Calculated properties

Calculations on Ge(111)-H surface (one H on each top Ge atom) at an adsorbed HCl coverage of 3.2 per nm² (surface unit cell of 1.25 nm²) with r²SCAN+rVV10 (remark: a rebuilt layer, which a real surface needn't reach) yield a number of back bonds broken in the simulation cell of 4.

Calculations on N adsorbed on clean Mo(211), coverage 12.4 nm⁻² (surface unit cell of 0.97 nm²) with r²SCAN+rVV10 (remark: a rebuilt layer, which a real surface needn't reach; r2SCAN+rVV10's magnetism here may be an artefact) yield a number of back bonds broken in the simulation cell of 3.